First-principles data

DD-r2SCAN run on diamond cubic Si (Fd-3m), vacancy of Si next to interstitial F, in its lowest form at each charge finished: minimum principal component of the elastic dipole tensor, charge state +1, Fermi level at the valence band maximum (positive for expansion) = -2.7 eV, middle eigenvalue of the elastic dipole tensor, charge state +1, E_F at the valence band maximum (positive for lattice expansion) = -2.7 eV, largest principal elastic dipole component, q = +1, Fermi level referenced to and set at the VBM (positive sign for lattice dilation) = 8.4 eV